First-principles data

* ordered Sr0.5Ca0.5UO4 (P2/m, No. 10): DFT (r2SCAN) (remark: doubtful) mean electron effective mass 3.42 m_e
* gold thallium sulfide AuTlS2 (P4/mbm, No. 127): HISS+SOC mean electron effective mass 0.33 m_e
* scandium gallium nitride Sc5Ga2N7 (C2/m, No. 12): DFT (LDA) mean electron effective mass 0.39 m_e
* InAl4N4Sb (I-4, No. 82): mBEEF mean electron effective mass 0.20 m_e
* Hf3Zr2S4Se6 (Cm): EV93 (remark: doubtful) mean electron effective mass 0.55 m_e
* AgZnPO4 (I-4, No. 82): SCAN+rVV10 mean electron effective mass 0.43 m_e
* strontium yttrium oxide SrY2O4 (Cmcm, No. 63): mBJ mean electron effective mass 0.84 m_e
* WMoSSe3 (P21/m), sheet, 2 layers: r2SCAN+D3(BJ)-ATM (remark: doubtful) mean electron effective mass 0.83 m_e
* WSTe (Imm2, No. 44), freestanding sheet, 2 layers: HISS mean electron effective mass 0.41 m_e
* Bi4SnSiO10 (Cm): DFT (r2SCAN) mean electron effective mass 0.68 m_e
* magnesium tin zinc oxide MgSnZn2O4 (Cm, No. 8): DFT-PBEsol mean electron effective mass 0.58 m_e
* AlPS4 (C2/m, No. 12): r2SCAN+D3(BJ) mean electron effective mass 0.59 m_e
* ordered Sn1.5Ge1.5Cl8 (P1, No. 1): hybrid DFT (HSE06) mean electron effective mass 1.44 m_e
* HgGaTeI (P3m1), sheet, 3 layers: r2SCAN+rVV10 mean electron effective mass 0.34 m_e
* Al4ZrSiO10 (Amm2, No. 38): optB86b-vdW (remark: doubtful) mean electron effective mass 2.34 m_e
* ordered CdS0.2Te0.8 (Cm, No. 8): DFT (r2SCAN) mean electron effective mass 0.11 m_e
* Sr2SbSnP (P2_1/m, No. 11): OFR2 mean electron effective mass 0.20 m_e
* ordered AlAs0.5Sb0.5 (Pmc2_1, No. 26): hybrid DFT (HSE06) mean electron effective mass 0.19 m_e
* LiYPo2 (R-3m, No. 166): DFT (r2SCAN) mean electron effective mass 0.42 m_e
* ordered MgAl1.5In0.5Te4 (Pm, No. 6): WC mean electron effective mass 0.18 m_e
* ordered CdS0.6Te0.4 (R3m, No. 160): HISS mean electron effective mass 0.16 m_e
* Mg4Zn2S4TeSe (Cm): DFT (r2SCAN) mean electron effective mass 0.23 m_e
* TeSe2 (C2), sheet, 2 layers: HISS mean electron effective mass 0.60 m_e
* SrAs2Se2S2 (P1, No. 1): AM05 mean electron effective mass 0.31 m_e
* K3CrH6 (Fm-3m): DFT-PBEsol mean electron effective mass 0.81 m_e
* ordered Mg0.4Cd0.4Hg0.2S (Cm, No. 8): DFT-PBEsol mean electron effective mass 0.17 m_e
* Cs2AgAuCl4F2 (Fmmm): HSEsol mean electron effective mass 1.13 m_e
* calcium magnesium zinc selenide CaMgZn2Se4 (Amm2, No. 38): WC mean electron effective mass 0.17 m_e
* cesium lanthanum telluride CsLaTe2 (R-3m, No. 166): BEEF-vdW mean electron effective mass 0.66 m_e
* CdPbHg2Zn2S6 (P1, No. 1): DFT (r2SCAN) mean electron effective mass 0.47 m_e
* ordered Ba0.25Sr0.5Ca0.25O (P4/mmm, No. 123): HSE12 mean electron effective mass 0.51 m_e
* MgTeMoO6 (P2_12_12, No. 18), freestanding sheet, 2 layers: rVV10 mean electron effective mass 1.21 m_e